Calculated properties

Crystal; Space group; Method; E_form [eV/atom]
LiSr2Tl3; Cm; r²SCAN; -0.42
Ba8Nb7O24; P-3m1, #164; r²SCAN; -3.18